Simulation summary

Calculations on the wet-etch step in which aqueous OH⁻ breaks the Si-Sn bond of the SiGeSn cluster model SiH<sub>2</sub>(OH)-SnH<sub>3</sub> (3 further explicit waters, etchant at 1 mol/L, associative path) with ωB97M-V/C-PCM//B3LYP-D4 (remark: this method missed its lab check) yield a G(product complex) − G(separated reactants) at 25 °C of -84.3 kJ mol⁻¹.

When InP (F-43m) is measured, the defect level above the valence band is 41 meV (for Be, shallow acceptor) and the defect level above the valence band is 41 meV (for Be, acceptor, cation site, photoluminescence). With r²SCAN+rVV10 with HSE06 band edges + a hydrogenic model with r²SCAN's band mass, we obtain for substitutional Be on the In site in zinc-blende InP (remark: this method missed its lab check) an acceptor ionization energy (-/0) of 0.04 eV and a transition level ε(-/0) measured down from the CBM of 1.37 eV.

Calculations on an O vacancy near the interface of SiO2 on Si0.75Ge0.25(001) strained to Si (0.9 Å into the Si0.75Ge0.25 from interface 1, total charge 0, reaction: Si-Si + H2O → Si-OH + H-Si) with DFT (r2SCAN) (remark: one path at one site in one model; not checked against measurements) yield a ΔE<sub>IS</sub> vs. neutral site + H<sub>2</sub>O(g) of -0.24 eV, an energy at the top of the minimum-energy path relative to the unreacted neutral site and isolated H<sub>2</sub>O of 0.73 eV and a formation energy of the final state from the neutral site and gas-phase H<sub>2</sub>O of -0.90 eV.

Calculations on substitutional W on the Zn site in Ga1 In1 O4 Zn1 (space group R3m, rhombohedral) (ordered model, charge +4, no free-carrier scattering, averaged over directions) with HSE06 (partly with r²SCAN force constants) + T-matrix and Boltzmann transport (remark: the same calculation in r2SCAN missed its lab check on dopants that give free carriers; the defect's scattering is probably a little low; the real, disordered material conducts heat much less well) yield a number density of defects degrading the 300 K lattice thermal conductivity by 10% of 9.9e+18 cm⁻³ and a number density of defects degrading the 300 K lattice thermal conductivity by 50% of 2e+20 cm⁻³.

With DFT-PBEsol, we obtain for a 4-atom cluster of palladium on an α-cristobalite SiO<sub>2</sub>(101) slab terminated with 4.9 single silanols nm⁻² (lowest form found, unreacted with the surface) (remark: the same calculation in r2SCAN+rVV10 missed its lab check; may include a change of the surface itself) a binding energy per atom relative to isolated adatoms (positive = bound) of 0.66 eV, an energy per atom relative to the bulk metal of 2.18 eV, an E<sub>b</sub> = (E<sub>slab</sub> + n E<sub>atom</sub> − E<sub>cluster</sub>/slab)/n of 2.26 eV and a dissociation energy into adsorbed 2-atom and 2-atom clusters of 1.89 eV.

Calculations on gaseous BH2(OH) (name: hydroxyborane) with ωB97M-V without VV10//ωB97X-D3(BJ) (remark: not checked against measurements) yield a static isotropic electronic polarizability α<sub>iso</sub> of 3.18 Å3.

With hybrid DFT (HSE06), we obtain for substitutional Fe on the Zr site in monoclinic ZrO<sub>2</sub> (space group P2<sub>1</sub>/c, monoclinic) (charge +1, spin 5/2, about C1 symmetry) a net unpaired spin on all iron atoms combined of 3.67 electrons, a net unpaired spin on all oxygen atoms combined of 1.33 electrons and a net unpaired spin on all zirconium atoms combined of 0.00 electrons.

Calculations on a C atom (in C5H8O2; bonded to 2 C and O) of reacted acetylacetone (enol) (inserted into a surface Si-Si bond) on Si(100)-(2×1) with every dimer capped by one NH<sub>2</sub> and one H, the NH<sub>2</sub> groups aligned on one side of the row (coverage 0.85 per nm²) with HSE06 ΔSCF on r²SCAN+rVV10 geometries (remark: not checked against measurements; other products may be lower) yield a C 1s photoelectron peak shift on the binding-energy scale, measured from C bonded to O and 2 C in Hacac vapour with heavy neighbours 1.31, 1.38 and 1.49 Å away of -2.61 eV.

Calculations on a surface O atom (bonded to Hf, and to Ta of the adsorbate; accepting an H bond from O; 0.1 Å below the adsorbate-free surface's top heavy atom) beside intact adsorbed TaCl5 on amorphous HfO<sub>2</sub> with 6.7 OH groups/nm² (coverage 0.84 per nm²) with HSE06 ΔSCF on r²SCAN+rVV10 geometries (remark: its lab check passed, but had no case like this; one small patch, and a learned potential made the glass; a bond of the surface opens) yield an O 1s BE (vs. E<sub>vac</sub> of the adsorbate-free surface, one-point calibration to experiment) of 535.05 eV and an O 1s binding energy shift relative to the substrate peak of 0.70 eV.

Calculations on Ga on the N site in wurtzite GaN (space group P6<sub>3</sub>mc, hexagonal) (charge +2, spin 1, about C3v symmetry, nucleus: N with 4 Ga at 1.89 to 2.00 Å, 3.15 Å from the atom with the most spin, mean of 3 alike) with r²SCAN on HSE06 geometries yield a ¹⁴N quadrupole coupling constant e²qQ/h of -0.66 MHz and a Voronoi atomic spin population ρ of 0.013 electrons.

With hybrid DFT (HSE06), we obtain for interstitial As in Si2CN4 (space group Aea2) (remark: a lower state may be missing; the carriers may be the host's own; a charge may not be stable; the host's gap may be too narrow; this method missed its lab check) a transition level ε(2-/-) measured from the VBM of 4.41 eV, a transition level ε(2-/-) measured down from the CBM of 1.40 eV, a transition level ε(3-/2-) measured from the VBM of 5.02 eV and a transition level ε(3-/2-) measured down from the CBM of 0.79 eV.

With rev-vdW-DF2, we obtain for Al(CH<sub>3</sub>)<sub>2</sub>/Ru(10-15) (remark: some starts fell apart, so it may be short-lived) a minimum adsorbate–surface Al–Ru distance of 2.54 Å, a minimum adsorbate–surface C–Ru distance of 2.19 Å, an Al–C bond distance in the adsorbate of 2.29 Å and a maximum C–H bond distance in the adsorbate of 1.12 Å.

With scalar-relativistic CCSD(T), we obtain for the isolated neutral Si–Ta diatomic system (lowest electronic state found, relative to the separate atoms) (remark: not checked against measurements; lacks spin-orbit coupling, which matters here; less sure, as one determinant describes the pair poorly) an interatomic potential at 1.4 Å of 19.70 eV and an interatomic potential at 1.8 Å of 0.530 eV.

With DFT (LDA), we obtain for wurtzite AlN with B on 4.17% of the cation sites ((0001) film at 0% biaxial strain, one quasi-random Al46B2N48 cell) (remark: not checked against measurements) a longitudinal bulk acoustic wave velocity along the c axis, open circuit of 11.07 km s⁻¹.

With scalar-relativistic ωB97M-V, we obtain for the isolated neutral H–K diatomic system (lowest electronic state found, head-on collision, by centre-of-mass energy) (remark: not checked against measurements) a minimum interatomic separation R<sub>min</sub> in a collision at 1000 eV of 0.1303 Å and a minimum interatomic separation R<sub>min</sub> in a collision at 3000 eV of 0.0615 Å.

Calculations on the gas-phase ion-pair formation e⁻ + PdOBr → PdO⁺ + Br⁻ + e⁻ with B2GP-PLYP-D3(BJ)//ωB97X-D3(BJ) (remark: not checked against measurements) yield a thermodynamic threshold (T = 0 K) of 8.35 eV.

Calculations on the reaction Si-O + NH3 → Si-NH2 + H-O of one molecule with one Si-O bond in vitreous Al<sub>2</sub>SiO<sub>5</sub> (at one 1.57 Å bond picked as typical, with the attacked Si bonded to 4 O, and the leaving O to 1 Si and 1 Al at an angle of 162° to the bond) with r²SCAN+rVV10 (remark: barely checked against measurements; a learned potential made the glass; other bonds change too; probably about 0.2 eV too low, to judge by coupled cluster on molecules; the search is unsure in glasses with a metal; includes the molecule's move from another atom, where it may react more easily; the attacked bond doesn't fully break) yield an energy barrier relative to the most stable pre-reaction complex at the bond of 3.80 eV.

Calculations on Mn occupying W sites at the coincidence-lattice interface of tetragonal WSi<sub>2</sub>(110) against Ti-terminated TiN(111) (one solute atom per 0.71 nm², matched at 4:9 surface cells, rotated by 0.2°, TiN strained by 1.2% and 0.4%) with DFT (r2SCAN) (remark: not checked against measurements; an idealized interface, with no sites tried inside the TiN; the conductor would break within itself first) yield an E<sub>FS</sub>^seg, bulk WSi<sub>2</sub> substitutional site to WSi<sub>2</sub> fracture surface (negative if bound) of -1.52 eV.

With RPBE + dilute-defect thermodynamics, we obtain for a Ru self-interstitial in Ru1 Si1 (space group Pm-3m, cubic) (Ru-Ru dumbbell on Ru's site, oriented about ⟨110⟩) (remark: not checked against measurements) an effective defect formation energy E<sub>f</sub>,eff from the local Arrhenius slope of concentration at 300 °C, stoichiometric compound of 7.44 eV, an effective formation energy at 300 °C with 0.2 at.% excess Ru of 6.78 eV and an effective formation energy at 300 °C with 0.2 at.% excess Si of 8.10 eV.

With RPBE ΔSCF on r²SCAN+rVV10 geometries, we obtain for an In atom (bonded to 3 N) of gaseous tris(dimethylamido)indium (In(NMe2)3) (isolated molecule) (remark: its lab check passed, but lacked some of these elements) an In 3d5/2 core-level shift vs. In bonded to 3 C in gas-phase TMIn of -0.39 eV.

With ωB97M-V//ωB97X-D3(BJ), we obtain for gaseous GeHF (name: fluorogermylene) a cation relaxation energy (E<sub>relaxed</sub> − E<sub>neutral</sub> geometry) of -0.18 eV and an energy of the relaxed anion relative to the anion at the neutral geometry of -0.09 eV.

Calculations on the reaction Si-H + NH3 → Si-NH2 + H2 of one molecule with one Si-H bond in Si<sub>40</sub>C<sub>44</sub>H<sub>60</sub> model of a-SiC:H at 42 at% H (at one 1.5 Å bond picked for a low product, with the attacked Si bonded to 1 H and 3 C, and the leaving H to 1 Si) with PBE0-D3(BJ) on r²SCAN+rVV10 geometries (remark: not checked against measurements; the glass is a bond-switching model; other bonds change too) yield an encounter complex energy relative to the infinitely separated molecule and glass of 0.57 eV.

With optB86b-vdW, we obtain for a 5-layer stack of WSe2 in AbA BcB CaC BcB CbC stacking (sites lettered from the bottom, anions in capitals) (remark: not checked against measurements) an energy of the valence band top measured from the vacuum level above of -5.030 eV and an energy of the conduction band bottom with the top-side vacuum level set to zero of -3.956 eV.

With r²SCAN+rVV10, we obtain for antipolar orthorhombic Hf<sub>0.5</sub>Zr<sub>0.5</sub>O<sub>2</sub> (Pbca) with 3.12 cat.% Y, 3.12 cat.% Sc and charge-compensating oxygen vacancies (1.56% of O sites) (stress-free, one quasi-random Hf15Zr15YScO63 cell) (remark: not checked against measurements) a pseudocubic lattice parameter, shortest axis of 5.023 Å, a length of the middle pseudocubic axis of 5.086 Å and a longest pseudocubic lattice constant of 5.242 Å.

Calculations on the reaction MoO2Cl2 → MoO2Cl* + Cl* (dissociative adsorption) on bare Cu(100) (1.01 nm² cell) with rev-vdW-DF2//r²SCAN+rVV10 (remark: not checked against measurements) yield an adsorption energy prior to reaction, negative for binding of -1.40 eV, a reaction energy relative to the separated reactants of -1.45 eV and a reaction energy ΔE, separated reactants → product, at the most favorable site found of -1.70 eV.

With ωB97M-V/SMD//B3LYP-D4 with no outer waters, we obtain for [Fe(NH<sub>3</sub>)<sub>2</sub>(H<sub>2</sub>O)<sub>4</sub>]²⁺(aq) (octahedral, quintet) a Wiberg bond order of the Fe–NH3 bond of 0.22 and a Fe–OH2 Wiberg bond index of 0.14.

With scalar-relativistic LDA, we obtain for the isolated neutral Sb–Au diatomic system (lowest electronic state found, classical scattering by the repulsive part of the potential, by centre-of-mass energy) (remark: not checked against measurements) a transport cross-section σ<sub>tr</sub> at E = 100 eV of 5.70 Å², a transport cross-section σ<sub>tr</sub> at E = 300 eV of 3.82 Å², a transport cross-section σ<sub>tr</sub> at E = 1000 eV of 2.21 Å² and a transport cross-section σ<sub>tr</sub> at E = 3000 eV of 1.25 Å².

Calculations on wz-AlN with a cation-site Sc concentration of 16.7% ((0001) film at +3% biaxial strain, one quasi-random Al40Sc8N48 cell, single domain) with DFT-PBEsol (remark: not checked against measurements) yield a stiffness coefficient C11 of 296 GPa, a stiffness coefficient C12 of 116 GPa, a stiffness coefficient C13 of 120 GPa, a stiffness coefficient C33 of 177 GPa and a stiffness coefficient C44 of 118 GPa.

With PBEsol on HSE06 geometries, we obtain for a vacancy of Si in 4H-SiC (space group P63mc) (4H polytype, charge -2, spin 1, on the quasi-cubic site of Si, about Cs symmetry, nucleus: C with 4 Si at 1.88 to 1.89 Å, 3.13 Å from the atom with the most spin) (remark: not fully relaxed) an isotropic ¹³C hyperfine coupling constant of -5.20 MHz, a dipolar ¹³C hyperfine coupling constant T (A∥ = a<sub>iso</sub> + 2T) of -1.19 MHz and a Voronoi atomic spin population ρ of 0.047 electrons.

With rev-vdW-DF2, we obtain for Ru(EtCp)2 adsorbed on bare W(110) (coverage 0.88 per nm², intact) (remark: partly dissociated, with a bond stretched by over 18%) a shortest Ru-W bond length between adsorbate and surface of 2.50 Å.

Calculations on the gas-phase reaction MgCpPh → MgCp + Ph with a collision-limit estimate on PBE0-D3(BJ) (remark: not checked against measurements) yield a log10(k∞,max/s⁻¹) at 200 °C of -14.7, a log10(k∞,max/s⁻¹) at 300 °C of -9.0 and a log10(k∞,max/s⁻¹) at 400 °C of -5.0.

Calculations on the gas-phase dissociation ZrMe3 → ZrMe2 + CH3 with B2GP-PLYP-D3(BJ)//ωB97X-D3(BJ) (remark: not checked against measurements; a ground state's spin is unsure) yield a bond dissociation energy D_0 of 3.16 eV.